DFT results

Calculations on PtCuO2 in Pmna, #53 with MACE-MPA-0 (machine-learned potential) yield an E_form of -0.62 eV atom⁻¹.
In experiments on CuGaSe2 (I-42d), the formation enthalpy is -316.6 kJ/mol, or -0.8203 eV/atom. With PBE+D3, we obtain for chalcopyrite copper gallium diselenide in I-42d, #122 an E_form of -0.52 eV atom⁻¹.